| crystal | space group | case | functional | remark | result |
|---|---|---|---|---|---|
| (101) surface of α-cristobalite SiO2 with 4.9 Q³ silanols/nm² | - | band of the Si-O stretch of O bonded to Hf and Si (mixed with the Hf-O stretch of O bonded to Hf and Si; the higher in wavenumber of 2 such; one mode per cell) at the reacting site after the step Hf-O-H* + SiMe3(NMe2) → Hf-O-SiMe3* + HNMe2 (earlier: HfCl4 binds at O-H and loses Cl as HCl, then H2O replaces the grafted group's Cl with OH, releasing HCl (three times)), 1.6 nm² supercell | r²SCAN+rVV10 | not checked against measurements; the product may have lower forms | integrated IR absorption intensity per cell, polarised along the surface normal 230 km/mol |
| amorphous Ga-Zn oxide (Ga:Zn = 1:2) | - | Ga atom (bonded to 4 O; 3.97 Å from the defect) at an O vacancy (charge 0; the missing O was bonded to 1 Ga and 2 Zn; nearest metals Zn at 1.3 Å, Ga at 1.6 Å, Zn at 2.2 Å, Zn at 3.4 Å and Ga at 3.4 Å) | HSE06 on r²SCAN geometries | such values missed their lab check; a learned potential made the glass | NQCC C_Q for Ga-71 11.8 MHz |
| short-circuited TiC(001)/PbZr0.5Ti0.5O3(001)/TiC(001) heterostructure with PbZr0.5Ti0.5O3 in the tetragonal P4mm phase | - | 16 cation planes thick, ending in (Zr,Ti)O2 below and PbO above, ordered alloy, rock-salt TiC strained to fit the film, abrupt single-domain model, polarized away from the top interface, planes counted from the interface that the polarization points away from | r²SCAN+rVV10 | not checked against measurements; the electrode is strained by up to 7.7% | layer-resolved out-of-plane cation–anion polar shift (cation layer 13) 0.40 Å; layer-resolved out-of-plane cation–anion polar shift (cation layer 14) 0.29 Å; layer-resolved out-of-plane cation–anion polar shift (cation layer 15) 0.46 Å; layer-resolved out-of-plane cation–anion polar shift (cation layer 16) 0.17 Å |
| gas-phase ligand exchange ScCp2Cl + SiH3N(CH3)2 → Sc(N(CH3)2)Cp2 + SiH3Cl | - | - | ωB97X-D3(BJ) | - | Sc-N bond length in the first product (bond formed by the reaction) 2.03 Å; Sc–N Mayer bond order in the first product (new bond) 0.92; charge on Sc in the first product from Hirshfeld population analysis 0.46 e; distance between the newly bonded Si and Cl atoms in the second product 2.05 Å; Mayer bond order between the newly bonded Si and Cl atoms in the second product 1.13; Hirshfeld charge on Si in the second product 0.34 e |
| transition state of the gas-phase protolysis Al(CH3CH(CH3)O)(CH3)(NH2) + NH3 → Al(CH3CH(CH3)O)(NH2)2 + CH4 | - | singlet pathway | ωB97X-D3(BJ) | - | distance between the Al and C atoms of the bond being broken 2.17 Å; Mayer bond order (MBO) of the Al–C bond being broken 0.62; distance between the H and N atoms of the bond being broken 1.34 Å; Mayer bond order (MBO) of the H–N bond being broken 0.39; bond-forming Al···N distance 1.90 Å; Al–N Mayer bond order (forming bond) 0.74 |
| clean rutile SnO2(110) | - | surface Sn atom (bonded to 5 O, and to F of the adsorbate; 1.5 Å below the adsorbate-free surface's top heavy atom) beside reacted MoF6 (split into F5Mo (on O and Sn) and F (on Sn)), 0.78 nm⁻² coverage | r²SCAN ΔSCF on r²SCAN+rVV10 geometries | its lab check passed, but had no case like this; other products may be lower; less sure, as electrons probably drifted into a level that the hole pulls down | Sn 3d5/2 core-level shift with respect to the substrate line 0.66 eV; Sn 3d5/2 core-level shift from the substrate line (final-state part only) 0.15 eV |
| hafnium metal (Hf) | P63/mmc | (11-20) cleavage, interlayer spacing 1.60 Å at the cleavage plane | r²SCAN | r2SCAN probably overstates the clean faces' magnetism | cohesive stress at a rigid separation of 1.4 Å 17.3 GPa; cohesive stress at a rigid separation of 1.9 Å 12.2 GPa; cohesive stress at a rigid separation of 2.6 Å 6.53 GPa; cohesive stress at a rigid separation of 3.6 Å 2.41 GPa |
| gaseous NI | - | name: nitrogen monoiodide | G0W0@ωB97X-D3(BJ)//ωB97X-D3(BJ) | not checked against measurements | E_B of occupied level 1 (numbered from the HOMO, degenerate levels grouped) 10.1 eV; E_B of occupied level 2 (numbered from the HOMO, degenerate levels grouped) 11.3 eV; E_B of occupied level 3 (numbered from the HOMO, degenerate levels grouped) 12.2 eV; E_B of occupied level 4 (numbered from the HOMO, degenerate levels grouped) 13.4 eV; E_B of occupied level 5 (numbered from the HOMO, degenerate levels grouped) 19.3 eV; E_B of occupied level 6 (numbered from the HOMO, degenerate levels grouped) 20.9 eV |
| I_S-doped wurtzite CdS (P63mc, 1.39% of S sites, 2.8×10²⁰ cm⁻³) | - | regular array of uncharged dopant atoms, r2SCAN+rVV10-optimized cell of the undoped host, spin-orbit effects omitted | TASK on r²SCAN geometries | not checked against measurements | ΔE_V on doping (host-core aligned) -0.010 eV; VBM spectral weight 98 %; I character at the top of the valence band 0.2 %; ΔE_C on doping (host-core aligned) -0.034 eV; remaining spectral weight at the bottom of the conduction band 99 %; I character at the bottom of the conduction band 0.4 % |
| Hdmap adsorbed on Al/Cu-terminated θ-CuAl2(101) | - | Hdmap: 1-dimethylamino-2-propanol | detailed balance with unit sticking on optB88-vdW//rev-vdW-DF2 | the same calculation in rev-vdW-DF2 missed its lab check on binding energies | log10(k_d/s⁻¹) for desorption at 200 °C 2.9; log10(k_d/s⁻¹) for desorption at 300 °C 5.5; log10(k_d/s⁻¹) for desorption at 400 °C 7.4 |
| titanium monocarbide (TiC) | Fm-3m | solute V atoms, Δμ_i ≤ 0 and vacancy E_f ≥ 0 as the only bounds on the rich limits, no limits from other compounds | optB86b-vdW on r²SCAN geometries | not checked against measurements | Ti-rich equilibrium activation enthalpy of interstitial diffusion, with its most stable site as the zero of energy 7.96 eV; C-rich equilibrium activation enthalpy of interstitial diffusion, with its most stable site as the zero of energy 8.82 eV |
| organosilicate glass (SiCOH) with 25% of its bridges as Si-CH2-Si (Si32C16O48H32 model) | - | reaction Si-O + H2S → Si-SH + H-O of one molecule with one Si-O bond, minimum from a search over such bonds | rev-vdW-DF2 on r²SCAN+rVV10 geometries | the same calculation in r2SCAN+rVV10 missed its lab check on reaction energies; the glass is a bond-switching model | ΔE_r with respect to the isolated gas molecule and the empty glass host (exothermic if < 0) 0.28 eV |
| a-InGaO (In:Ga = 1:5) | - | O atom (bonded to 2 In and 2 Ga at 1.89 to 2.29 Å), no defects, quench #6 | LAK on r²SCAN geometries | such values missed their lab check; a learned potential made the glass | ¹⁷O QCC (C_Q) -1.97 MHz |
| a 4-atom Sb cluster on bare InP(110) | - | lowest form found, unreacted with the surface | r²SCAN+rVV10 | this method missed its lab check | average adatom–adatom binding energy per atom of the cluster, isolated-adatom reference (positive = attractive) 0.80 eV; detachment energy of one atom to an isolated adatom 1.54 eV; average binding energy per atom of the supported cluster, free-atom reference (positive = bound) 2.82 eV; splitting energy into 2-atom + 2-atom adsorbed clusters 1.84 eV |
| chlorinated α-Al2O3(0001) surface holding 5.1 bridging OH and 5.1 terminal Cl per nm² | - | C atom (in C6H18N3Zr; bonded to 3 H and N; one of 6 alike) of the adsorbed product of the step O-H* + Zr(NMe2)4 → O-Zr(NMe2)3* + HNMe2, 0.73 nm⁻² coverage | r²SCAN ΔSCF on r²SCAN+rVV10 geometries | its lab check passed, but had no case like this; the product may have lower forms | C 1s binding energy (referenced to the vacuum level of the adsorbate-free surface, calibrated to one measured line) 292.42 eV |
| Si2H6(ads) on F-precovered Ir(211) with an F areal density of 12.8 × 10^14 cm⁻² | - | 1.09 nm² surface supercell | rev-vdW-DF2 | this method missed its lab check on clean surfaces; the layer rearranges into a higher form than its reference, and a lower one may exist; a pose with a barely broken bond is lower; an adsorbed state may be short-lived; it may split as it lands | adsorption energy, with more negative values meaning stronger binding -1.08 eV |